DFT results

r²SCAN predicts that trigonal KAg3Mn(CN)6 (P312) has an average electron effective mass of 0.67 m_e.